We ran LAK on r²SCAN geometries on an O atom (bonded to 1 In and 3 Zn; 3.34 Å from the defect) at an O vacancy (charge 0; the missing O was bonded to 2 In, 1 Ga and 1 Zn; nearest metals In at 1.7 Å, Zn at 1.9 Å, Ga at 2.1 Å, In at 2.7 Å and Zn at 3.7 Å) in a-InGaZnO (In:Ga:Zn = 2:1:3) (remark: such values missed their lab check; a learned potential made the glass) and found that its ¹⁷O QCC (C_Q) is 1.52 MHz. We ran r2SCAN on an O atom (bonded to 3 Ga at 1.82 to 1.95 Å) in a-Ga₂O₃ (defect-free, quenched sample 6) (remark: such values missed their lab check; a learned potential made the glass) and found that its ¹⁷O QCC (C_Q) is 4.64 MHz and its EFG asymmetry parameter η is 0.54. We ran r2SCAN on an O atom (bonded to 3 In and 1 Zn; 3.51 Å from the defect) at an O vacancy holding two H (charge 0; as two H on metals; the missing O was bonded to 4 In; nearest metals In at 1.9 Å, In at 2.1 Å, In at 2.4 Å, In at 2.6 Å and In at 3.4 Å) in amorphous InZnO_x (In/Zn = 2/1) (remark: such values missed their lab check; a learned potential made the glass) and found that its ¹⁷O QCC (C_Q) is -2.39 MHz and its EFG asymmetry parameter η is 0.73. When an O atom (bonded to 4 Zn at 1.90 to 2.05 Å) in amorphous In-Zn oxide (In:Zn = 1:3) (defect-free, quenched sample 5) is calculated with HSE06 on r²SCAN geometries (remark: such values missed their lab check; a learned potential made the glass), the ¹⁷O QCC (C_Q) is -1.53 MHz. When an O atom (bonded to 2 In and 1 Zn at 2.00 to 2.12 Å) in a-InGaZnO (In:Ga:Zn = 3:1:1) (defect-free, quenched sample 7) is calculated with r2SCAN (remark: such values missed their lab check; a learned potential made the glass), the ¹⁷O QCC (C_Q) is 5.42 MHz and the EFG asymmetry parameter η is 0.48. We ran LAK on r²SCAN geometries on an O atom (bonded to 1 In and 2 Ga; 3.95 Å from the defect) at interstitial H (charge +1; as a hydroxyl; nearest metals Ga at 2.3 Å, Ga at 2.5 Å, Ga at 2.6 Å, Ga at 3.0 Å and Ga at 3.2 Å) in amorphous InGaO_x (In/Ga = 1/5) (remark: such values missed their lab check; a learned potential made the glass) and found that its ¹⁷O QCC (C_Q) is 4.34 MHz. We ran LAK on r²SCAN geometries on an O atom (bonded to 3 In; 3.54 Å from the defect) at an O vacancy holding two H (charge 0; as two H on metals; the missing O was bonded to 4 In; nearest metals In at 2.1 Å, In at 2.2 Å, In at 2.3 Å, In at 2.4 Å and Ga at 3.2 Å) in a-InGaZnO (In:Ga:Zn = 4:1:1) (remark: such values missed their lab check; a learned potential made the glass) and found that its ¹⁷O QCC (C_Q) is 4.17 MHz. When an O atom (bonded to 1 In and 2 Ga; 3.09 Å from the defect) at an O vacancy holding one H (charge -1; as H on metal; the missing O was bonded to 2 Ga and 1 Zn; nearest metals Ga at 1.5 Å, Ga at 1.7 Å, Zn at 2.1 Å, Zn at 3.2 Å and Zn at 3.4 Å) in amorphous In-Ga-Zn oxide (In:Ga:Zn = 1:1:2) is calculated with HSE06 on r²SCAN geometries (remark: such values missed their lab check; a learned potential made the glass; metals trap two of the electrons, and in HSE06 such forms are almost never as stable as charge +1), the ¹⁷O QCC (C_Q) is 5.41 MHz. We ran r2SCAN on an O atom (bonded to 2 Ga and 1 Zn; 3.64 Å from the defect) at interstitial H (charge -1; as a hydroxyl; nearest metals Zn at 2.5 Å, Zn at 2.5 Å, Zn at 2.6 Å, Zn at 2.6 Å and Zn at 2.9 Å) in amorphous Ga-Zn oxide (Ga:Zn = 1:5) (remark: such values missed their lab check; a learned potential made the glass; it may ionize in a larger cell; metals trap two of the electrons, and in HSE06 such forms are almost never as stable as charge +1; includes a lasting rearrangement of the glass) and found that its ¹⁷O QCC (C_Q) is 5.32 MHz and its EFG asymmetry parameter η is 0.52. When an O atom (neighbours Ga at 1.82 Å (which has 4 O), Zn at 2.07 Å (4 O), Zn at 2.15 Å (5 O), In at 2.22 Å (5 O); 3.13 Å from the defect) at an O vacancy holding one H (charge -1; as H on metal; the missing O was bonded to 2 Ga and 2 Zn; nearest metals Ga at 1.8 Å, Zn at 2.2 Å, Ga at 2.4 Å, Zn at 3.3 Å and Ga at 3.6 Å) in a-InGaZnO (In:Ga:Zn = 1:3:2) is calculated with HSE06 on r²SCAN geometries (remark: such values missed their lab check; a learned potential made the glass; metals trap two of the electrons, and in HSE06 such forms are almost never as stable as charge +1), the ¹⁷O QCC (C_Q) is -3.47 MHz and the EFG asymmetry parameter η is 0.83. When an O atom (bonded to 2 In and 2 Zn; 3.05 Å from the defect) at interstitial H (charge -1; as H on metal; nearest metals Zn at 1.7 Å, Zn at 1.7 Å, Zn at 2.1 Å, In at 3.4 Å and Zn at 3.5 Å) in amorphous InZnO_x (In/Zn = 1/1) is calculated with LAK on r²SCAN geometries (remark: such values missed their lab check; a learned potential made the glass; usually not the lowest form at this charge; includes a lasting rearrangement of the glass; the sign means little, as η is near 1), the ¹⁷O QCC (C_Q) is 1.81 MHz. We ran HSE06 on r²SCAN geometries on an O atom (bonded to 1 In, 2 Ga and 1 Zn; 3.43 Å from the defect) at an O vacancy (charge 0; the missing O was bonded to 2 In and 2 Ga; nearest metals Ga at 1.6 Å, In at 2.0 Å, In at 2.2 Å, Ga at 2.2 Å and Zn at 3.5 Å) in a-InGaZnO (In:Ga:Zn = 2:3:1) (remark: such values missed their lab check; a learned potential made the glass) and found that its ¹⁷O QCC (C_Q) is -2.95 MHz. When an O atom (bonded to 3 In and 1 Ga; 3.21 Å from the defect) at an O vacancy (charge +2; the missing O was bonded to 3 In; nearest metals In at 2.2 Å, In at 2.3 Å, In at 2.5 Å, In at 3.4 Å and In at 3.4 Å) in amorphous InGaO_x (In/Ga = 2/1) is calculated with LAK on r²SCAN geometries (remark: such values missed their lab check; a learned potential made the glass), the ¹⁷O QCC (C_Q) is 1.85 MHz. We ran HSE06 on r²SCAN geometries on an O atom (bonded to 1 Ga and 2 Zn at 1.79 to 1.96 Å) in a-InGaZnO (In:Ga:Zn = 1:3:6) (defect-free, quenched sample 5) (remark: such values missed their lab check; a learned potential made the glass) and found that its ¹⁷O QCC (C_Q) is 5.19 MHz. We ran HSE06 on r²SCAN geometries on an O atom (bonded to 1 In and 2 Ga; 2.82 Å from the defect) at an O vacancy holding one H (charge +1; as H on metal; the missing O was bonded to 2 In and 1 Ga; nearest metals Ga at 1.7 Å, In at 2.1 Å, In at 2.3 Å, Ga at 3.4 Å and Ga at 3.5 Å) in amorphous InGaO_x (In/Ga = 1/2) (remark: such values missed their lab check; a learned potential made the glass) and found that its ¹⁷O QCC (C_Q) is 5.45 MHz. We ran LAK on r²SCAN geometries on an O atom (bonded to 4 Zn; 2.94 Å from the defect) at an O vacancy (charge 0; the missing O was bonded to 2 Ga and 2 Zn; nearest metals Ga at 1.5 Å, Ga at 1.6 Å, Zn at 2.5 Å, Zn at 2.8 Å and Zn at 3.3 Å) in amorphous In-Ga-Zn oxide (In:Ga:Zn = 1:1:4) (remark: such values missed their lab check; a learned potential made the glass; includes a lasting rearrangement of the glass; the sign means little, as η is near 1) and found that its ¹⁷O QCC (C_Q) is -2.09 MHz. When an O atom (bonded to 2 Ga and 1 Zn; 3.07 Å from the defect) at interstitial H (charge -1; as H on metal; nearest metals Zn at 1.6 Å, Ga at 1.8 Å, Zn at 2.4 Å, Ga at 3.0 Å and Zn at 3.1 Å) in amorphous GaZnO_x (Ga/Zn = 1/1) is calculated with r2SCAN (remark: such values missed their lab check; a learned potential made the glass; usually not the lowest form at this charge), the ¹⁷O QCC (C_Q) is 5.38 MHz and the EFG asymmetry parameter η is 0.37. When an O atom (of a hydroxyl; neighbours Ga at 2.00 Å (which has 5 O), In at 2.13 Å (5 O), In at 2.47 Å (5 O); H at 1.000 Å; 1.0 Å from the defect) at interstitial H (charge +1; as a hydroxyl; nearest metals Zn at 2.5 Å, Ga at 2.5 Å, Zn at 2.5 Å, In at 2.7 Å and In at 2.7 Å) in a-InGaZnO (In:Ga:Zn = 2:1:2) is calculated with HSE06 on r²SCAN geometries (remark: such values missed their lab check; a learned potential made the glass; includes a lasting rearrangement of the glass; the sign means little, as η is near 1), the ¹⁷O QCC (C_Q) is -4.84 MHz and the EFG asymmetry parameter η is 0.98. When an O atom (bonded to 1 In and 3 Zn; 3.76 Å from the defect) at an O vacancy (charge 0; the missing O was bonded to 2 In and 2 Zn; nearest metals In at 1.7 Å, Zn at 1.7 Å, In at 2.4 Å, Zn at 2.7 Å and Zn at 3.1 Å) in a-InGaZnO (In:Ga:Zn = 5:1:6) is calculated with HSE06 on r²SCAN geometries (remark: such values missed their lab check; a learned potential made the glass), the ¹⁷O QCC (C_Q) is -1.43 MHz. When an O atom (bonded to 1 In and 3 Zn; 2.62 Å from the defect) (the higher in coupling of 2 such) at an O vacancy with one H 2.7 Å away (charge -1; as H on metal; the missing O was bonded to 4 Zn; the metals nearest to the vacant site are Zn at 1.6 Å, Zn at 1.7 Å, Zn at 1.7 Å, Zn at 2.8 Å and Zn at 3.1 Å) in amorphous In-Zn oxide (In:Zn = 1:5) is calculated with LAK on r²SCAN geometries (remark: such values missed their lab check; a learned potential made the glass; metals trap two of the electrons, and in HSE06 such forms are almost never as stable as charge +1), the ¹⁷O QCC (C_Q) is 3.93 MHz. When an O atom (bonded to 2 In and 2 Zn at 1.93 to 2.23 Å) (the higher in coupling of 2 such) in amorphous InZnO_x (In/Zn = 1/2) (defect-free, quenched sample 7) is calculated with r2SCAN (remark: such values missed their lab check; a learned potential made the glass; the sign means little, as η is near 1), the ¹⁷O QCC (C_Q) is 3.08 MHz and the EFG asymmetry parameter η is 0.93. When an O atom (bonded to 1 In and 2 Zn; 3.08 Å from the defect) at an O vacancy holding one H (charge -1; as H on metal; the missing O was bonded to 1 In, 1 Ga and 2 Zn; nearest metals Zn at 1.6 Å, Ga at 1.7 Å, Zn at 2.0 Å, In at 2.6 Å and Zn at 3.2 Å) in a-InGaZnO (In:Ga:Zn = 4:2:3) is calculated with LAK on r²SCAN geometries (remark: such values missed their lab check; a learned potential made the glass; it may ionize in a larger cell; metals trap two of the electrons, and in HSE06 such forms are almost never as stable as charge +1), the ¹⁷O QCC (C_Q) is 4.53 MHz. We ran LAK on r²SCAN geometries on an O atom (bonded to 3 Ga; 3.59 Å from the defect) at interstitial H (charge -1; as a hydroxyl; nearest metals Ga at 2.4 Å, Ga at 2.5 Å, Zn at 2.8 Å, Ga at 2.9 Å and Ga at 3.0 Å) in amorphous GaZnO_x (Ga/Zn = 5/1) (remark: such values missed their lab check; a learned potential made the glass; metals trap two of the electrons; includes a lasting rearrangement of the glass) and found that its ¹⁷O QCC (C_Q) is 5.31 MHz. We ran r2SCAN on an O atom (bonded to 2 In and 2 Ga at 1.85 to 2.44 Å) in amorphous InGaO_x (In/Ga = 3/1) (defect-free, quenched sample 8) (remark: such values missed their lab check; a learned potential made the glass) and found that its ¹⁷O QCC (C_Q) is 2.84 MHz and its EFG asymmetry parameter η is 0.75. We ran HSE06 on r²SCAN geometries on an O atom (bonded to 1 In, 1 Ga and 1 Zn; 3.09 Å from the defect) at an O vacancy with one H 2.4 Å away (charge -1; as H on metal; the missing O was bonded to 3 Ga; the metals nearest to the vacant site are Ga at 1.4 Å, Zn at 2.0 Å, Ga at 2.3 Å, Zn at 3.0 Å and Ga at 3.2 Å) in a-InGaZnO (In:Ga:Zn = 1:2:1) (remark: such values missed their lab check; a learned potential made the glass; metals trap two of the electrons, and in HSE06 such forms are almost never as stable as charge +1) and found that its ¹⁷O QCC (C_Q) is 4.69 MHz. When an O atom (bonded to 3 In and 1 Zn; 2.83 Å from the defect) at an O vacancy holding one H (charge +1; as H on metal; the missing O was bonded to 3 In; nearest metals In at 1.9 Å, In at 2.0 Å, In at 2.1 Å, Zn at 3.5 Å and In at 3.5 Å) in amorphous InZnO_x (In/Zn = 5/1) is calculated with LAK on r²SCAN geometries (remark: such values missed their lab check; a learned potential made the glass), the ¹⁷O QCC (C_Q) is 2.51 MHz. We ran r2SCAN on an O atom (bonded to 1 In and 2 Ga; 2.71 Å from the defect) at interstitial H (charge -1; as H on metal; nearest metals In at 1.8 Å, In at 3.0 Å, Ga at 3.1 Å, Ga at 3.2 Å and Ga at 3.2 Å) in a-InGaZnO (In:Ga:Zn = 1:4:1) (remark: such values missed their lab check; a learned potential made the glass; usually not the lowest form at this charge; includes a lasting rearrangement of the glass) and found that its ¹⁷O QCC (C_Q) is 6.54 MHz and its EFG asymmetry parameter η is 0.60. We ran HSE06 on r²SCAN geometries on an O atom (bonded to 3 In; 3.41 Å from the defect) at an O vacancy holding one H (charge +1; as H on metal; the missing O was bonded to 1 In and 2 Ga; nearest metals Ga at 1.9 Å, Ga at 1.9 Å, In at 2.4 Å, In at 3.4 Å and Ga at 3.5 Å) in amorphous InGaO_x (In/Ga = 1/1) (remark: such values missed their lab check; a learned potential made the glass) and found that its ¹⁷O QCC (C_Q) is 5.80 MHz. We ran r2SCAN on an O atom (bonded to 2 Ga and 2 Zn; 3.93 Å from the defect) at interstitial H (charge -1; as H on metal; nearest metals Zn at 1.7 Å, Zn at 1.7 Å, Zn at 2.6 Å, Ga at 2.7 Å and Zn at 2.7 Å) in amorphous GaZnO_x (Ga/Zn = 1/2) (remark: such values missed their lab check; a learned potential made the glass; usually not the lowest form at this charge) and found that its ¹⁷O QCC (C_Q) is 3.06 MHz and its EFG asymmetry parameter η is 0.64. We ran r2SCAN on an O atom (bonded to 3 Ga; 3.26 Å from the defect) at interstitial H (charge +1; as a hydroxyl; nearest metals Zn at 2.3 Å, Ga at 2.4 Å, Zn at 2.8 Å, Ga at 3.0 Å and Ga at 3.1 Å) in amorphous GaZnO_x (Ga/Zn = 2/1) (remark: such values missed their lab check; a learned potential made the glass) and found that its ¹⁷O QCC (C_Q) is 5.62 MHz and its EFG asymmetry parameter η is 0.28. When an O atom (bonded to 1 In, 1 Ga and 1 Zn; 3.86 Å from the defect) at interstitial H (charge -1; as a hydroxyl; nearest metals Ga at 2.3 Å, Ga at 2.6 Å, Zn at 2.6 Å, Ga at 2.7 Å and In at 2.9 Å) in a-InGaZnO (In:Ga:Zn = 3:2:1) is calculated with HSE06 on r²SCAN geometries (remark: such values missed their lab check; a learned potential made the glass; it may ionize in a larger cell; metals trap two of the electrons, and in HSE06 such forms are almost never as stable as charge +1), the ¹⁷O QCC (C_Q) is 5.82 MHz. We ran r2SCAN on an O atom (bonded to 4 In; 3.11 Å from the defect) at interstitial H (charge -1; as H on metal; nearest metals In at 1.8 Å, In at 2.6 Å, In at 2.9 Å, In at 3.0 Å and In at 3.1 Å) in a-InGaZnO (In:Ga:Zn = 10:1:1) (remark: such values missed their lab check; a learned potential made the glass; the structure isn't a minimum in HSE06; usually not the lowest form at this charge) and found that its ¹⁷O QCC (C_Q) is -2.20 MHz and its EFG asymmetry parameter η is 0.57.